Simulation summary

Q: What does r2SCAN+rVV10 give for trigonal hafnium disulfide (0001) on cubic strontium selenide (100)?
A: The work of separation is 0.321 J/m^2, the minimum distance across the interface d_min is 3.45 Å and the potential step due to the interface dipole is 0.440 eV.

Q: What does r2SCAN+rVV10 give for cubic titanium nitride (100) on orthorhombic molybdenum trioxide (100) (remark: this method failed a lab check: work of separation)?
A: The work of separation is 1.42 J/m^2.

Q: What does r2SCAN+rVV10 give for tetragonal TiAlN2(001) [rock salt (100)] on cubic gold(100), fit 2?
A: The work of separation is 2.33 J/m^2, the minimum distance across the interface d_min is 2.71 Å and the contact potential difference Φ(TiAlN2) − Φ(Au) is -3.56 eV.

Q: What does r2SCAN+rVV10 give for I41/amd Zr9S2(001) on I4/mcm RbN3(001) (remark: this method failed a lab check: work of separation)?
A: The work of separation is 2.20 J/m^2.

Task: estimate the r2SCAN+rVV10 result for Fm-3m Pb(110) on F-43m CuBr(110) (remark: this method failed a lab check: work of separation).
Answer: work of separation 0.378 J/m^2

Q: What does r2SCAN+rVV10 give for cubic zinc selenide (100) on tetragonal silver zinc tin sulfide (001)?
A: The work of separation is 1.08 J/m^2, the minimum distance across the interface d_min is 2.44 Å and the potential step due to the interface dipole is 1.05 eV.

Q: What does r2SCAN+rVV10 give for Fm-3m Co(110) on Fm-3m Cu(110), fit 3?
A: The work of separation is 4.64 J/m^2, the minimum distance across the interface d_min is 2.47 Å and the contact potential difference Φ(Co) − Φ(Cu) is -0.0305 eV.

Q: What does r2SCAN+rVV10 give for orthorhombic ruthenium diboride (001) on orthorhombic barium germanate (001) (remark: this method failed a lab check: work of separation)?
A: The work of separation is 1.74 J/m^2.